DFT results

Task: estimate the DFT-HSE06 result for a sheet of HfZrS4 (P2/m) (2 layers).
Answer: ionization potential (IP) 6.90 eV

Q: What does DFT-PBE give for the AlN (110) surface (Fm-3m) (slab thickness = 10.0 Å)?
A: The ionization potential (IP) is 4.52 eV.
When AlN (P63mc) is measured, the ionisation energy is 9.5 eV (air-exposed epitaxial film, unchanged after sputter and anneal, synchrotron ARUPS).

Q: What does PBE+D3 give for a thin film exposing the (110) face of CdGeAs2 (with a thickness of about 8 Å, orientation given in the ordered crystal's own axes)?
A: The ionization potential (IP) is 4.81 eV.

Q: What does HSE06@PBE give for a (11-20) film of InAl2N3 (about 10 Å thick (on the ordered crystal's own axes))?
A: The ionization potential (IP) is 6.02 eV.

Q: What does r²SCAN+D4 give for a sheet of CaAsTe3 (R-3) (3 layers)?
A: The ionization potential (IP) is 5.87 eV.

Task: estimate the DFT-PBE result for the Sn2SiGe3 (010) surface (Cm) (H-terminated 8.5 Å slab).
Answer: ionization potential (IP) 4.63 eV

Task: estimate the DFT-PBE result for the GaInNAs (11-20) surface (R3m) (slab thickness = 3.7 Å).
Answer: ionization potential (IP) 5.19 eV

Q: What does DFT-PBE give for the (100) surface of NaCuO2 (C2/m) (11.5 Å film)?
A: The ionization potential (IP) is 5.51 eV.

Q: What does DFT-PBEsol give for the O3-type CrNaS2 (11-20) surface (slab thickness = 7.1 Å)?
A: The ionization potential (IP) is 3.97 eV.

Q: What does r²SCAN+rVV10 give for the (010) surface of In3P2Sb (Imm2) (13.1 Å film)?
A: The ionization potential (IP) is 4.82 eV.

Q: What does PBE+D3 give for the ZnMgO2 (010) surface (Cm) (slab thickness = 4.9 Å)?
A: The ionization potential (IP) is 5.68 eV.

Q: What does HSE06@PBE give for the MgSrSe2 (110) surface (P4/mmm) (slab thickness = 14.8 Å)?
A: The ionization potential (IP) is 5.03 eV.

Task: estimate the DFT-PBE result for the (11-20) surface of ScCdInO4 (R3m) (5.2 Å film).
Answer: ionization potential (IP) 5.37 eV

Q: What does HSE06@PBE give for the BiPO4 (001) surface (Cmcm) (slab thickness = 14.4 Å)?
A: The ionization potential (IP) is 8.34 eV.

Task: estimate the DFT-r2SCAN result for the (010) surface of AlGa3N4 (Cm) (4.7 Å film).
Answer: ionization potential (IP) 5.76 eV

Task: estimate the HSE06@PBE result for the rocksalt PbSe (001) surface (Fm-3m) (slab thickness = 18.3 Å).
Answer: ionization potential (IP) 4.62 eV

Q: What does DFT-HSE06 give for the RuTiO4 (010) surface (Cmmm) (slab thickness = 6.6 Å) (remark: doubtful: this k-mesh is coarse for a metal)?
A: The ionization potential (IP) is 6.27 eV.

Task: estimate the DFT-r2SCAN result for a two-dimensional crystal of Mg2Sb2Se5S (remark: doubtful).
Answer: ionization potential (IP) 6.24 eV

Q: What does DFT (LDA) give for the NaCl-type LiI (001) surface (slab thickness = 14.8 Å)?
A: The ionization potential (IP) is 6.16 eV.
As measured, LiI (Fm-3m) has an ionisation energy of 7.3 eV (photoemission threshold).

Task: estimate the DFT-PBEsol result for a (110) slab of orthorhombic tridymite (SiO2) (C222_1) (slab thickness = 13.2 Å).
Answer: ionization potential (IP) 6.54 eV
When SiO2 (amorphous) is measured, the ionisation energy is 9.4 eV.

Task: estimate the DFT-PBE result for the GeSiCSn (11-20) surface (P3m1) (slab thickness = 3.8 Å).
Answer: ionization potential (IP) 4.73 eV

Q: What does PBEsol+D3(BJ) give for a two-dimensional crystal of Sn2GeSSe5 (Cm) (number of layers: 2) (remark: doubtful)?
A: The ionization potential (IP) is 5.83 eV.

Q: What does PBE+D3 give for a two-dimensional crystal of paraguanajuatite (Bi2Se3) (number of layers: 2)?
A: The ionization potential (IP) is 5.66 eV.

Q: What does HSE06@PBE give for the hexagonal Li3P (11-20) surface (slab thickness = 8.5 Å)?
A: The ionization potential (IP) is 4.38 eV.